Computed values

Within r2SCAN with the gap of HSE06, with independent particles, MgRh3Sb3TaV [#8] (gap: HSE06, wavelength: 365, period: 100, width: 30, height: 150) is found to have a refractive index n of the film at 365 nm of 3.90 and an extinction coefficient k of the film at 365 nm of 2.67. KBaCu2Sb2 (potassium barium copper antimonide) [#164] was studied in r2SCAN+rVV10, where its enthalpy of formation equals -0.55 eV atom⁻¹.